Computed values

Compound & Symmetry & System & Theory & Remark & Charge-state +3 formation energy (EF at the VB maximum) [eV] \\
\hline
MgZn3Se4 & P-43m & Rh on Zn's site, an ordered alloy, in the growth that favours it most, with chemical potentials relative to the elements of -0.02 eV for Rh and -0.85 eV for Zn & r²SCAN with HSE06 band edges & the defect may not keep this charge in a larger cell; an unsure finite-size correction; not checked against measurements & 1.30 \\